Computed values

argutite (germanium oxide), N(O)–V(O) complex, charge -1, C1 symmetry, local vibrational mode: the only one by HSE06 at r2SCAN's lattice (remark: its lab check passed, but had no case like this) -> ν_harm 977 cm⁻¹
hydroxylated ZrO2(-111) (monoclinic) with 2.3 terminal OH, 2.3 bridging OH and 2.3 H2O per square nanometre, reaction O-H* + AlMe2(OiPr) → O-AlMe(OiPr)* + CH4 (first ligand exchange), 1.33 nm² cell by r2SCAN+rVV10 (remark: not checked against measurements) -> reaction energy from separated reactants to separated products -3.96 eV, energy of the separated products relative to the separated reactants, at the best site found -4.06 eV, reaction energy from separated reactants to adsorbed products, before desorption -4.23 eV, E_des (product) 0.26 eV
h-boron nitride, O(N)–O(N) complex, at the measured lattice, charge -1, spin 1/2, about C1 symmetry, nucleus: O with 2 B at 1.37 Å, part of the defect, 2.56 Å from the atom with the most spin by hybrid DFT (HSE06) -> a_iso(¹⁷O) -3.99 MHz, ¹⁷O anisotropic HFCC A_aniso (A∥ = A_iso + 2A_aniso) -0.68 MHz, Voronoi spin population of the atom 0.007 electrons, l = 1 component of the spin population in the atom's PAW sphere 0.002 electrons
amorphous In-Ga-Zn-O (In:Ga:Zn = 2:1:2), O atom (bonded to 2 In and 2 Zn; 3.79 Å from the defect) at interstitial H (charge -1; as a hydroxyl; nearest metals In at 2.6 Å, Zn at 2.6 Å, Zn at 2.6 Å, In at 2.7 Å and In at 2.8 Å) by DFT (r2SCAN) (remark: not checked against measurements; a learned potential made the glass; it may ionize in a larger cell; metals trap two of the electrons, and in HSE06 such forms are almost never as stable as charge +1; without the cell's charged background, about 0.2 eV higher per unit of positive charge; with the core hole its sign may differ) -> initial-state contribution to the O 1s binding energy shift from the average over O atoms in the defect-free film 0.15 eV, initial-state contribution to the O 1s binding energy shift, referenced to the same atom with no defect present -0.08 eV
Ta2N (P-31m), Rh on N's site, the lowest of the inequivalent sites by DFT (r2SCAN) -> Bader charge on Rh -1.59 e, magnetic moment on the Rh atom 0 Bohr magnetons, defect relaxation volume 16.0 Å³, shortest Rh-Ta interatomic distance 2.30 Å
pentatitanium trisilicide (P6_3/mcm), point defect Zr(Si) by DFT (r2SCAN) -> magnetic moment on the Zr atom 0.04 Bohr magnetons, defect relaxation volume 10.9 Å³, shortest Zr-Ti interatomic distance 2.66 Å, shortest Zr-Si interatomic distance 2.86 Å
beta-trisilicon tetranitride (P6_3/m), Al(Si)–H(i) complex, net spin 0 μB at charge 0 and 1 μB at charge -1, in a metastable form at charge 0 by DD-r2SCAN (remark: a lower electronic state was found; one charge is never the lowest (negative U); one vibration describes it poorly; from an extrapolated curve; such values missed their lab check) -> dimensionless Huang–Rhys coupling constant S for the defect relaxing in charge state -1 from its charge 0 geometry 37
alpha-gallia (R-3c), point defect Ca(Ga) by DFT (r2SCAN) -> shortest Ca–O separation, defect charge +1 2.13 Å, calcium displacement from the lattice site in the +1 charge state 0.12 Å, shortest Ca–O separation, defect charge 0 2.13 Å, calcium displacement from the lattice site in the 0 charge state 0.23 Å, shortest Ca–O separation, defect charge -1 2.14 Å, calcium displacement from the lattice site in the -1 charge state 0.15 Å
dissociation of adsorbed CH2N into adsorbed CH2 and N on Pt(111) by harmonic transition-state theory on rev-vdW-DF2 (remark: this method missed its lab check on barriers) -> log10(k1/s⁻¹), forward step, T = 200 °C -5.2, log10(k1/s⁻¹), forward step, T = 300 °C -1.9, log10(k1/s⁻¹), forward step, T = 400 °C 0.4, base-10 logarithm of the per-site reverse rate constant in s⁻¹ at 300 °C and unit coverages 0.0
gallium monophosphide, point defect Pt(Ga), charge +1, spin 1, about Cs symmetry, nucleus: Ga with 4 P at 2.35 to 2.38 Å, 3.86 Å from the atom with the most spin, mean of 2 alike by PBEsol on HSE06 geometries (remark: the ground state is unsure) -> Voronoi spin population of the atom 0.028 electrons
freestanding Hf0.5Zr0.5O2 membrane with (101) faces and 6 cation layers, derived from the tetragonal P42/nmc polymorph, indexed on a 3.6 × 3.6 × 5.2 Å cell, Hf and Zr in alternate planes, with 2 H2O taken up on each face, doped with 1 Ti for Hf per 45 Å² cell, dopants in the second cation layer at the face with the higher vacuum level before doping by r2SCAN+rVV10 (remark: not checked against measurements; sensitive to the arrangement of H; the k-mesh can miss a band edge) -> ionisation energy at the face with the higher vacuum level before doping 7.03 eV, IE on the side of the slab with the lower vacuum level before doping 6.75 eV, EA at the face with the higher vacuum level prior to doping 3.31 eV, electron affinity on the side that had the lower vacuum level in the undoped film 3.03 eV, calculated Eg (counting any surface states) 3.7 eV
gaseous CoI, name: cobalt monoiodide by binary-encounter-Bethe (BEB) theory on G0W0 levels//ωB97X-D3(BJ) (remark: not checked against measurements) -> ⟨σ_ion v⟩ for Maxwellian electrons at kT_e = 2 eV 6.1e-16 m³/s, ⟨σ_ion v⟩ for Maxwellian electrons at kT_e = 3 eV 3.7e-15 m³/s, ⟨σ_ion v⟩ for Maxwellian electrons at kT_e = 5 eV 1.9e-14 m³/s, ⟨σ_ion v⟩ for Maxwellian electrons at kT_e = 10 eV 7.6e-14 m³/s
4H-carborundum, C(Si)–S(C) complex, 4H polytype, charge +1, spin 1/2, on the hexagonal site of C and the quasi-cubic site of Si, about Cs symmetry, nucleus: C with 4 Si at 1.88 to 1.90 Å, 4.38 Å from the atom with the most spin by PBEsol on HSE06 geometries -> ¹³C Fermi contact term a 18.7 MHz, b(¹³C) (where A∥ = a + 2b) 1.50 MHz, Voronoi spin population of the atom 0.016 electrons
AlN(0001) with 3/4 ML of F (1 ML = one per top-layer Al atom), Cl atom (bonded to Si) of intact adsorbed SiCl4, coverage 1.00 per nm² by r2SCAN ΔSCF on r2SCAN+rVV10 geometries (remark: its lab check passed, but had no case like this; the slab has an unscreened polarization field; the slab's own field lowers the top's lines by roughly 0.55 eV against the substrate's; at best metastable, as a reacted form is lower; a bond of the surface opens) -> binding energy Eb of the chlorine 2p3/2 level with respect to the vacuum level of the surface without adsorbates (calibrated to one measured line) 206.97 eV
atomic iodine on the silicon-terminated (112) face of tetragonal MoSi2 precovered with chlorine at 8.1 atoms/nm², 1.24 nm² cell by rev-vdW-DF2 (remark: this method missed its lab check on clean surfaces; the surface itself rearranges; the layer rearranges into a higher form than its reference, and a lower one may exist; the layer has a lower arrangement that the search missed; may include a further rebuilding of the surface) -> E_ads (negative if bound) -1.47 eV, change in E_ads with respect to the pristine surface (positive = less strongly bound) 1.24 eV
rhombohedral lanthanum aluminum oxide, point defect Sb(Al), net spin 1 μB at charge +1 and 0 μB at charge 0 by DD-r2SCAN (remark: one charge is never the lowest (negative U); such values missed their lab check) -> vertical defect-to-conduction-band transition energy, initial charge 0 3.37 eV, vertical emission energy for recombination of a valence band hole with the defect in charge state 0 2.87 eV
gas-phase dissociation TeMe(OSiMe3) → TeMe + OSiMe3 by ωB97M-V//ωB97X-D3(BJ) (remark: not checked against measurements) -> D_0 2.72 eV
TiO2 in non-crystalline form, reaction Ti-O + HCl → Ti-Cl + H-O of one molecule with one Ti-O bond, at one 2.02 Å bond picked as typical, with the attacked Ti bonded to 6 O, and the leaving O to 3 Ti at angles of 101° and 138° to the bond by PBE0-D3(BJ) on r2SCAN+rVV10 geometries (remark: a learned potential made the glass; the molecule splits at another bond first; the attacked bond doesn't fully break) -> calculated zone-center band gap of the reacted supercell 4.91 eV
Re cluster with 6 atoms on a free-standing MoS2 single layer containing V_S at one in 16 top S sites, lowest form found, unreacted with the surface by r2SCAN+rVV10 (remark: this method missed its lab check) -> energy per atom relative to the bulk metal 2.62 eV, average binding energy per atom of the supported cluster, free-atom reference (positive = bound) 5.34 eV
isolated W adatom on Au(111) under 1.5% biaxial tensile strain by transition-state theory on PBEsol with r2SCAN+rVV10's prefactor (remark: not checked against measurements; the adatom is metastable, as it's lower once it enters or rearranges the surface; the prefactor is assumed, and may be tenfold off) -> exchange frequency per pathway with a surface atom at 25 °C 1.8e+08 s⁻¹, exchange frequency per pathway with a surface atom at 100 °C 1.2e+09 s⁻¹, exchange frequency per pathway with a surface atom at 250 °C 1.1e+10 s⁻¹, exchange frequency per pathway with a surface atom at 400 °C 3.5e+10 s⁻¹
cubic zinc(II) sulfide, point defect N(S), net spin 1 μB at charge 0 and 0 μB at charge -1 by DD-r2SCAN (remark: such values missed their lab check) -> Eem^vert (e⁻ capture, initial q = 0) 1.43 eV, vertical absorption energy for exciting a valence band electron to the defect at charge 0 2.51 eV
Ni(acac)2 adsorbed on Al/Ni-terminated NiAl(110) precovered with 3.0 C2H5 per nm², 1.64 nm² cell, acac: acetylacetonate by RPBE//rev-vdW-DF2 (remark: the same calculation in rev-vdW-DF2 missed its lab check on clean surfaces) -> E_ads (negative if bound) 0.28 eV, change in E_ads with respect to the pristine surface (positive = less strongly bound) 0.21 eV
titanium(III) nitride(113) surface (Fm-3m), unreconstructed, vicinal to Ti-ended (111), lowest-energy edge termination in PBEsol at midway chemical potentials, whose least coordinated atom is N with 3 neighbours, with 1.3 more N atoms per period than the crystal and its terraces would have by RPBE on rescaled PBEsol geometries (remark: not checked against measurements) -> work function 4.3 eV; vs experimental value: TiN (Fm-3m): work function = 4.7 eV
alpha-Al2O3 (R-3c), Ge on Al's site next to Mg on Al's site, charge +1, spin 1/2, about C1 symmetry, nucleus: O with 4 Al at 1.84 to 2.06 Å, 2.73 Å from the atom with the most spin by r2SCAN on HSE06 geometries (remark: HSE06, which gave the structure, may spread the hole too far; in a test radical the isotropic part was over 25% off the all-electron value) -> a_iso(¹⁷O) -5.24 MHz, ¹⁷O anisotropic HFCC A_aniso (A∥ = A_iso + 2A_aniso) -9.07 MHz
[WO2F4]³⁻(aq), distorted octahedral, doublet by B3LYP-D4/C-PCM with no outer waters -> zero-point energy correction 30.0 kJ/mol, tungsten coordination number (CN) 6
short-circuited Rh(111)/Hf0.5Zr0.5O2(111)/Rh(111) capacitor with the film in the ferroelectric Pca2_1 phase, 6 cation planes thick, ordered alloy, fcc Rh strained to fit the film, abrupt single-domain model, polarization counted from cubic fluorite, polarized from bottom to top, with one O vacancy just above cation plane 4 from the bottom (by its place in the cubic fluorite), on a site that is threefold in the bulk, one per 45 Å², neutral cell, planes counted from the interface that the polarization points away from by r2SCAN+rVV10 (remark: not checked against measurements; the defect may be spread over several sites) -> DOS at the Fermi level in cation layer 1 0.073 per eV per cation, DOS at the Fermi level in cation layer 2 0.0035 per eV per cation, DOS at the Fermi level in cation layer 3 0.00017 per eV per cation, DOS at the Fermi level in cation layer 4 0.00023 per eV per cation, DOS at the Fermi level in cation layer 5 0.0051 per eV per cation, DOS at the Fermi level in cation layer 6 0.087 per eV per cation
clean AlSb(110) surface, reaction Ga(C2H5)3(g) → Ga(C2H5)2* + C2H5* (dissociative adsorption; Ga(C2H5)2 goes to the Sb atom and C2H5 to the Al atom) at two bonded surface atoms (bare Al and bare Sb), 1.61 nm² cell by rev-vdW-DF2//r2SCAN+rVV10 (remark: r2SCAN+rVV10 missed its lab check on barriers) -> Ea from the adsorbed state 0.01 eV, transition state energy with respect to the isolated reactants -1.01 eV, reverse barrier 0.52 eV, overall energy barrier (largest rise from any state to a later one) 0.01 eV
GaN (wurtzite), Mg content 8.33% and Si content 8.33% of cation sites, (0001) film at +2% biaxial strain, one quasi-random Ga40Mg4Si4N48 cell by DFT-PBEsol (remark: not checked against measurements) -> clamped static relative permittivity perpendicular to the c axis 10.94, static k value along c at fixed strain 11.57
YAl3 (P6_3/mmc), Al_Y–V_Y defect complex by RPBE + transition-state theory with r2SCAN vibrations (remark: the same calculation in r2SCAN missed its lab check on diffusion in compounds) -> log₁₀ of the defect's own diffusivity parallel to c (cm²/s, not multiplied by defect concentration) at 300 °C -23.4
AlCu3 (Pmmn), freestanding 0.74-nm-diameter nanowire oriented along the [001] direction, with the a axis shorter than b, 16 atoms per repeat, as Al4Cu12 by PBEsol on rescaled r2SCAN geometries -> density of states at the Fermi level 0.370 states/(eV atom)
bare Ir(111) surface, band of the C-H stretch of CH bonded to two C and Ru (the higher in wavenumber of 2 such; 6 modes per cell) at the reacting site after the step Ru(EtCp)2 → C14H17Ru* + H* (Ru(EtCp)2 dissociates at a C-H bond of an ethyl's CH3), 1.0 nm² cell by r2SCAN+rVV10 (remark: the product may have lower forms) -> average length of the stretching bonds 1.081 Å, Cartesian IFC between the bonded atoms in the bond direction 33.7 eV/Å²
a-InGaZnO4 at a low density of 5.53 g/cm³, O atom (neighbours Ga at 1.88 Å (which has 4 O), Ga at 1.98 Å (4 O), In at 2.04 Å (5 O)), defect-free, quenched sample 6, 1 eV broadening, energy scale calibrated to ZnO's measured peak by r2SCAN with a full core hole (remark: not checked against measurements; a learned potential made the glass) -> oxygen K-edge photoabsorption cross section at peak 1 of 3 1.06 Mb, O K-edge XAS peak cross-section (peak 2 of 3) 0.84 Mb, O K-edge XANES peak cross-section (peak 3 of 3) 0.44 Mb